Li₄OBr₂ (I4/mmm, tetragonal), +2.25% strain applied along the [110] axis by PET-MAD-S 1.6 (machine-learned potential) -> frequency of the lowest Γ-point optical mode (negative values denote imaginary frequencies) 82.30 cm⁻¹
InAl₂GaP₂Sb₂ (Pm, monoclinic) by LDA -> frequency of the lowest Γ-point optical mode (negative values denote imaginary frequencies) 46.98 cm⁻¹